Calculated properties

- polar Pca2₁ Hf$_{0.25}$Zr$_{0.75}$O$_2$ containing Sc on 12.5% of cation sites together with compensating O-site vacancies on 3.12% of O sites, stress-free, one quasi-random Zr21Hf7Sc4O62 cell, lowest unconstrained path found for polarization reversal in 32 formula units: DFT (r2SCAN) (remark: not checked against measurements; its saddle is one of uniform reversal) activation barrier for ferroelectric switching 14.1 meV per formula unit
- Hf(C$_6$H$_5$O)(OH)$_5$²⁻ ion in water solution, octahedral, singlet, ligand bound by 1 phenolic O; ligand, in any protonation state: phenolate: ωB97M-V/SMD//B3LYP-D4 with no outer waters q$_{IAO}$(Hf) 1.61 e, intrinsic atomic orbital charge on the phenolate ligand -0.65 e, mean IAO fragment charge per hydroxido ligand -0.59 e, charge of the most positive hydrogen atom in the intrinsic atomic orbital basis 0.375 e
- amorphous In-Ga-Zn oxide (In:Ga:Zn = 1:3:2), Ga atom (with a share of the trapped electrons; neighbours O at 1.85, 2.01 and 2.08 Å; nearest metal Zn at 2.57 Å; 1.59 Å from the defect) at an O vacancy with one H 2.1 Å away (charge -1; as H on metal; the missing O was bonded to 1 In, 1 Ga and 1 Zn; the metals nearest to the vacant site are Zn at 1.5 Å, Ga at 1.6 Å, In at 2.4 Å, Ga at 3.1 Å and Zn at 3.3 Å): LAK on r2SCAN geometries (remark: such values missed their lab check; a learned potential made the glass; the structure isn't a minimum in HSE06; metals trap two of the electrons, and in HSE06 such forms are almost never as stable as charge +1) ⁷¹Ga C_Q -30.3 MHz, electric field gradient asymmetry parameter 0.58
- aqueous conversion of [Pb(C3H3O4)(H2O)3]⁺ (roughly square pyramidal, singlet, ligand bound by 2 carboxyl O, protonated at carboxyl O) to [Pb(C3H3O4)(H2O)5]⁺ (capped trigonal prismatic, singlet, ligand bound by 2 carboxyl O, protonated at carboxyl O), balanced by liquid water; ligand, in any protonation state: malonate: LC-ωPBE-D3(BJ)/SMD//B3LYP-D4 with no outer waters (remark: not checked against measurements) ΔG⦵ at 25 °C 14.9 kJ/mol
- Ge(100)-(2×1) surface made up of H–Ge–Ge–OH dimers with all OH groups on one side of the row, band of the Ge-O stretch of O bonded to Ge and Hf (mixed with the Hf-O stretch of O bonded to Ge and Hf; the lower in wavenumber of 2 such; one mode per cell) at the reacting site after the step O-H* + Hf(NMe2)4 → O-Hf(NMe2)3* + HNMe2, 1.3 nm² cell: DFT-PBEsol (remark: another conformer than in r2SCAN+rVV10; the product may have lower forms) ω$_{harm}$ 319 cm-1
- amorphous Ga-Zn-O with Ga:Zn = 1:2, O atom (bonded to 3 Ga; 2.68 Å from the defect) at an O vacancy holding one H (charge -1; as H on metal; the missing O was bonded to 1 Ga and 3 Zn; nearest metals Zn at 1.8 Å, Zn at 1.9 Å, Zn at 1.9 Å, Ga at 2.3 Å and Zn at 3.2 Å): DFT (r2SCAN) (remark: not checked against measurements; a learned potential made the glass; metals trap two of the electrons, and in HSE06 such forms are almost never as stable as charge +1; without the cell's charged background, about 0.2 eV higher per unit of positive charge; with the core hole its sign may differ) initial-state O 1s core-level binding energy shift relative to the O average in the defect-free film 0.66 eV, O 1s binding energy shift without final-state effects, relative to the same atom in the absence of the defect -0.25 eV
- monoclinic WO$_3$ [P2$_1$/c], silver interstitial defect: DD-RSH-CAM (remark: a lower state may be missing; less sure for a partly filled d or f shell; this method missed its lab check) (3+/2+) defect level above the top of the valence band 0.70 eV, (3+/2+) defect level below the bottom of the conduction band 3.16 eV, (2+/+) defect level above the top of the valence band 1.08 eV, (2+/+) defect level below the bottom of the conduction band 2.78 eV
- the product complex of the gas-phase abstraction Rh(Me-amd)(CO)2 + O → Rh(CH3NC(CH3)NCH2)(CO)2 + OH, triplet; Me-amd: N,N'-dimethylacetamidinate: ωB97X-D3(BJ) molar entropy at 298 K and 1 bar referenced to the isolated reactants -98.2 J/(mol K), rhodium–oxygen interatomic distance for the additional bond joining the reactants 2.06 Å, order of the additional rhodium-oxygen bond between the two reacting species from Mayer analysis 0.81, Hirshfeld charge of the first reactant fragment 0.46 e, fragment spin population of reactant 1 1.78
- aqueous species InCl$_2$(H$_2$O)–NHIn(OH)$_2$(H$_2$O), before any attack on the bond shown by the dash: ωB97M-V/SMD//B3LYP-D4 Wiberg bond order between the central In and the leaving N 0.48, intrinsic atomic orbital (IAO) charge on the In center 1.35 e, charge of the departing N atom in the intrinsic atomic orbital basis -1.01 e, orbital energy of the HOMO -10.698 eV, E$_{LUMO}$ (possibly a diffuse state) -0.159 eV
- Al [Fm-3m], randomly placed Nb atoms on Al sites, 2.9 per 100 lattice sites: DFT-PBEsol crystallographic density D$_x$ 2.96 g/cm³, (V − V$_{perfect}$)/V$_{perfect}$ at equal number of lattice sites (uncertainty ≥ 0.5 pp) -0.1 %
- cassiterite (SnO$_2$), sulfur-for-oxygen substitution, net spin 0 μB at charge +2 and 1 μB at charge +1, in a metastable form at charge +2: hybrid DFT (HSE06) (remark: one charge is never the lowest (negative U); a lower electronic state was found; from an extrapolated curve; such values missed their lab check) relaxation energy in charge state +1, from the equilibrium geometry of charge state +2 2.75 eV
- (001)Si/HfSiO$_4$ structure, O atom (bonded to 1 Si at 1.75 Å and 2 Hf at 2.09 to 2.17 Å; 1.9 Å from the defect's centre; 1.2 Å into the amorphous HfSiO4 from the interface) at an O vacancy (charge +2; 2.8 Å into the amorphous HfSiO4 from the interface) in a stack: PBEsol ΔSCF on HSE06 geometries (remark: atoms' shifts narrowly missed their lab check; one small model of the interface; a final state kept from drawing electrons into an empty level) O 1s binding energy shift relative to the average inside the defect-free amorphous HfSiO$_4$ 1.15 eV, O 1s initial-state shift with respect to the average binding energy in the interior of the amorphous HfSiO$_4$ without the defect 1.93 eV, core-hole relaxation contribution to the O 1s chemical shift vs. the defect-free a-HfSiO$_4$ interior average -0.78 eV
- Ga$_2$O$_3$ in the amorphous phase, Ga atom (bonded to 6 O; 3.18 Å from the defect) at an O vacancy holding one H (charge -1; as H on metal; the missing O was bonded to 3 Ga; nearest metals Ga at 1.7 Å, Ga at 1.7 Å, Ga at 2.0 Å, Ga at 3.3 Å and Ga at 3.3 Å): DFT (r2SCAN) (remark: not checked against measurements; a learned potential made the glass; metals trap two of the electrons; without the cell's charged background, about 0.2 eV higher per unit of positive charge; with the core hole its sign may differ) initial-state Ga 1s core-level binding energy shift relative to the Ga average in the defect-free film -0.62 eV, Ga 1s binding energy shift without final-state effects, relative to the same atom in the absence of the defect -0.01 eV
- gaseous SeH(NHMe), name: hydrido(methylamido)selenium: G0W0@ωB97X-D3(BJ)//ωB97X-D3(BJ) binding energy of occupied level 7, counted from the highest, with levels of like energy grouped 16.7 eV
- thermal ALD of Pt on Pt(111) from Pt(acac)2, then H2O, doses: 10 Pa for 2 s then 100 Pa for 10 s, with 5 s purges, acac: acetylacetonate: a mean-field microkinetic model on r2SCAN+rVV10//rev-vdW-DF2 (worse than guessing on published processes) (remark: this model missed its lab check; the model has no sink for the precursor's carbon, so any that stays limits growth; no growth of Pt, with solid C favoured; that may be false, as this functional puts deposition too far uphill) net GPC (Pt, 100 °C) 0.00 atoms/nm², net GPC (Pt, 200 °C) 0.0061 atoms/nm²
- the reaction SiBr2Cl2* → SiBrCl2* + Br* on Si-terminated ZrSi2(021) (axes c < a < b): RPBE//rev-vdW-DF2 (remark: DFT didn't follow the whole path; the reactant is unbound in this method, so this means little) activation barrier relative to the adsorbed reactant 0.53 eV